Simulation summary

Crystal  Symmetry  System  Functional  Result
monoclinic Mg6Ga3Si2Ge  C2  -2.4% biaxial strain in (001), no Poisson relaxation  PET-OMAD-S (machine-learned potential)  energy relative to the unstrained cell 10.70 meV/atom; mean in-plane stress, positive in tension -3.953 GPa
Sc2InGaN4  Cmmm  +1.2% biaxial strain in the (100) plane  r²SCAN  energy relative to the unstrained cell 4.300 meV/atom; mean in-plane stress, positive in tension 5.247 GPa
monoclinic Ga3Al2As3P2  Cm  +0.75% shear deformation between [001] and [010]  r²SCAN  energy relative to the unstrained cell 0.242 meV/atom; shear stress 0.474 GPa
Ga2AlN3  I-4m2  -0.75% biaxial strain in the (110) plane  DFT-LDA  energy relative to the unstrained cell 1.147 meV/atom; mean in-plane stress, positive in tension -2.094 GPa
tetragonal CuAgB2S4  I-4  +2.4% biaxial strain in (100), no Poisson relaxation  r2SCAN+D4  energy relative to the unstrained cell 12.59 meV/atom; mean in-plane stress, positive in tension 5.329 GPa
monoclinic Cu3AsTe2Se2  C2  under uniaxial strain of +1% in the [001] direction  SevenNet-l3i5 (machine-learned potential)  energy relative to the unstrained cell 0.189 meV/atom; uniaxial stress, positive in tension 0.258 GPa
tetragonal CaAg2Ge2  I4/mmm  under uniaxial strain of +1% in the [110] direction  PET-MAD-S 1.6 (machine-learned potential)  energy relative to the unstrained cell 0.379 meV/atom; uniaxial stress, positive in tension 0.587 GPa
orthorhombic HfZrNi4B4  Cmmm  +3.6% shear deformation between [001] and [010]  PET-MAD-S 1.6 (machine-learned potential)  energy relative to the unstrained cell 6.338 meV/atom; shear stress 5.604 GPa
rhombohedral InAlS3  R3m  biaxially strained by +2.25% in the (0001) plane  r2SCAN+D3(BJ)  energy relative to the unstrained cell 9.553 meV/atom; mean in-plane stress, positive in tension 3.087 GPa
rhombohedral CdZn4Se5  R3m  biaxially strained by -2.25% in the (0001) plane  vdW-DF2  energy relative to the unstrained cell 8.314 meV/atom; mean in-plane stress, positive in tension -2.203 GPa
Bi12SnO20  I23  -2.4% uniaxial strain along [111]  GGA-PBEsol  energy relative to the unstrained cell 2.021 meV/atom; uniaxial stress, positive in tension -1.665 GPa
chalcopyrite AgTlSe2  -  biaxially strained by -0.75% in the (100) plane  GGA-PBEsol  energy relative to the unstrained cell 0.352 meV/atom; mean in-plane stress, positive in tension -0.266 GPa
tetragonal K2BeGeTe4  I-4  biaxially strained by +1% in the (001) plane  PET-OMat-S (machine-learned potential)  energy relative to the unstrained cell 0.841 meV/atom; mean in-plane stress, positive in tension 0.381 GPa
monoclinic Pb4Cd2S3Se3  C2/m  +2.25% axial strain along [010] at fixed cross-section  DFT-LDA  energy relative to the unstrained cell 4.080 meV/atom; uniaxial stress, positive in tension 2.349 GPa
o-hafnium oxide  Pca2_1  biaxially strained by -2% in the (100) plane  GGA-PBEsol  energy relative to the unstrained cell 11.59 meV/atom; mean in-plane stress, positive in tension -8.354 GPa
triclinic MgCdGe2P3As  P1  under uniaxial strain of +1.5% in the [010] direction  PET-OMAD-S (machine-learned potential)  energy relative to the unstrained cell 0.988 meV/atom; uniaxial stress, positive in tension 0.920 GPa
cubic NaLaRuH6  F-43m  +6.75% shear deformation between [001] and [110]  GGA-PBEsol  energy relative to the unstrained cell 5.068 meV/atom; shear stress 2.289 GPa
rhombohedral In2Al3P4Sb  R3m  +2% biaxial strain in (11-20), no Poisson relaxation  GGA-PBEsol  energy relative to the unstrained cell 9.662 meV/atom; mean in-plane stress, positive in tension 3.093 GPa
Pt3Al  Pm-3m  -1.6% biaxial strain in the (110) plane  MEAM (force field)  energy relative to the unstrained cell 8.244 meV/atom; mean in-plane stress, positive in tension -5.684 GPa
orthorhombic LaBiAl2O6  Imm2  +3% axial strain along [100] at fixed cross-section  SevenNet-0 (machine-learned potential)  energy relative to the unstrained cell 8.405 meV/atom; uniaxial stress, positive in tension 7.804 GPa
monoclinic Hf2ZrS2Se4  C2/m  -3% biaxial strain in (001), no Poisson relaxation  PET-OMat-S+D3(BJ) (machine-learned potential)  energy relative to the unstrained cell 13.82 meV/atom; mean in-plane stress, positive in tension -3.386 GPa
21R-SiC  R3m  +1.2% uniaxial strain along [1-100]  r²SCAN  energy relative to the unstrained cell 2.271 meV/atom; uniaxial stress, positive in tension 5.853 GPa
trigonal InGa3P3Sb  P3m1  biaxially strained by +1.6% in the (11-20) plane  optPBE-vdW  energy relative to the unstrained cell 4.493 meV/atom; mean in-plane stress, positive in tension 1.902 GPa
orthorhombic B5N3PAs  Imm2  +0.75% shear deformation between [001] and [100]  PET-OMAD-S (machine-learned potential)  energy relative to the unstrained cell 0.309 meV/atom; shear stress 1.624 GPa